DFT results

PET-MAD-S 1.6 (machine-learned potential) run on orthorhombic AlZn2BaGe (Imm2, No. 44) finished: heat of formation = -0.40 eV per atom
vdW-DF3-opt1 run on orthorhombic Al2Ga3InP6 (C222, No. 21) finished: calculated bandgap = 1.53 eV
SevenNet-l3i5 (machine-learned potential) run on orthorhombic ZnLiCu2La4Si4 (Imm2, No. 44) finished: V/N = 22.0 Å3/atom
HSE06 hybrid DFT run on monoclinic ordered Cu2ZnSiSe3.5S0.5 (Pm, No. 6) finished: max. Γ phonon freq. (computed cell) = 475.2 cm⁻¹, formation energy referenced to the Pmn21 phases of Cu2ZnSiS4 and Cu2ZnSiSe4 = 0.184 meV/atom
vdW-DF-C09 run on cubic MgSc3O (Pm-3m, No. 221) (remark: without LO-TO splitting) finished: highest-frequency Γ mode without LO–TO splitting = 427 cm⁻¹
r2SCAN meta-GGA run on Zr2PtPdGa2 (P-6m2) finished: V/N = 17.1 Å3/atom
optPBE-vdW run on cubic AgYMg2 (F-43m, No. 216) finished: lowest optical phonon frequency at Γ (imaginary shown as negative) = 99.98 cm⁻¹
r2SCAN+SOC run on tetragonal Ag3ZnCa6Ba2 (I4mm, No. 107) (remark: doubtful: it includes the strain energy of another functional's geometry) finished: heat of formation = -0.16 eV per atom
HSE06 hybrid DFT run on Ga2S2Te (Cc), -1.5% uniaxial strain along [100] finished: V/N = 26.1 Å3/atom
SCAN run on InGaAlN3 (Cm) (remark: doubtful: it includes the strain energy of another functional's geometry) finished: heat of formation = -0.77 eV per atom
HSEsol run on ZrNbRe2 (P4/mmm), +2.25% shear strain between [100] and [001] finished: calculated bandgap = 0.00 eV
DFT (PBEsol) run on monoclinic PbSn3O8 (Pm, No. 6) finished: V/N = 12.1 Å3/atom
r2SCAN-L run on monoclinic PdNiIr4La4 (C2/m, No. 12) (remark: doubtful: it includes the strain energy of another functional's geometry) finished: heat of formation = -0.72 eV per atom
r2SCAN meta-GGA run on rhombohedral CsIF6 (cesium hexafluoroiodate(V)) (R-3, No. 148), -2% (10-10) biaxial strain finished: V/N = 18.4 Å3/atom
optB86b-vdW run on orthorhombic Al2Ni (Cmmm, No. 65) finished: calculated bandgap = 0.00 eV
DFT (PBEsol) run on Sc3AuGa2AlGe2 (Amm2) finished: V/N = 17.6 Å3/atom
HSE06 hybrid DFT run on trigonal TlPbRbBr6 (P312, No. 149), +1.5% (11-20) biaxial strain, out-of-plane dimension fixed finished: calculated bandgap = 2.25 eV
DFT (PBEsol) run on trigonal Zn2YSrSi2 (P-3m1, No. 164) (remark: without LO-TO splitting) finished: highest-frequency Γ mode without LO–TO splitting = 339 cm⁻¹
HSE06 hybrid DFT run on Sr3GeO (Imma) finished: calculated bandgap = 0.58 eV
PBEsol+SOC run on cubic InCo7 (Fm-3m, No. 225), in the Rh7In lattice finished: D(E) averaged from about 0.2 eV below to about 0.2 eV above E_F = 1.873 states/eV per atom, maximum spin magnetic moment on a single atom = 1.915 μB, magnitude of the largest atomic orbital magnetic moment = 0.128 μB
HSE06 hybrid DFT run on hexagonal LaAuO2 (P63/mmc, No. 194) finished: calculated minimum direct band gap = 1.871 eV
PET-MAD-S 1.6 (machine-learned potential) run on trigonal AlIn5P4As2 (P3m1, No. 156), +0.8% (0001) biaxial strain finished: energy difference ΔE with respect to the unstrained lattice = 1.407 meV/atom, average in-plane stress (tensile positive) = 1.086 GPa
MACE-MPA-0 (machine-learned potential) run on Pb4CdSTe4 (R-3m), +2% uniaxial strain along [1-100] (remark: without LO-TO splitting) finished: highest-frequency Γ mode without LO–TO splitting = 209 cm⁻¹
DFT (PBEsol) run on tetragonal SnIn2AgAu2 (P-4m2, No. 115), -1.5% (001) biaxial strain finished: D(E) averaged from about 0.2 eV below to about 0.2 eV above E_F = 0.338 states/eV per atom, average in-plane stress (tensile positive) = -0.686 GPa